Q: What does r²SCAN give for LiI (P63mc)?
A: The lowest Γ-point phonon frequency excluding acoustic modes (imaginary reported as negative) is 31.82 cm⁻¹.

Task: estimate the SevenNet-l3i5 (machine-learned potential) result for Pd6TlBBi (P-6, no. 174).
Answer: lowest Γ-point phonon frequency excluding acoustic modes (imaginary reported as negative) -52.87 cm⁻¹

Task: estimate the r²SCAN result for MgZr (P-6m2).
Answer: lowest Γ-point phonon frequency excluding acoustic modes (imaginary reported as negative) 111.1 cm⁻¹

Task: estimate the PBEsol result for cubic TiBaO3.
Answer: lowest Γ-point phonon frequency excluding acoustic modes (imaginary reported as negative) -191.8 cm⁻¹

Q: What does PBEsol give for MgZnO2 (Pm)?
A: The lowest Γ-point phonon frequency excluding acoustic modes (imaginary reported as negative) is 81.76 cm⁻¹, the ε_∞ (isotropic average) is 3.875 and the n_avg (long-wavelength limit, mean over directions) is 1.968.

Task: estimate the SevenNet-0+D3(BJ) (machine-learned potential) result for Cd5PbS3Se3 (Cm, no. 8).
Answer: lowest Γ-point phonon frequency excluding acoustic modes (imaginary reported as negative) 11.78 cm⁻¹

Task: estimate the LDA result for SbAlP2 (R3m, no. 160).
Answer: lowest Γ-point phonon frequency excluding acoustic modes (imaginary reported as negative) 47.69 cm⁻¹

Task: estimate the PBE+D3(BJ) result for GaIn3Se3S (P3m1, no. 156) ((0001)-plane biaxial strain: -4.5%).
Answer: lowest Γ-point phonon frequency excluding acoustic modes (imaginary reported as negative) 17.92 cm⁻¹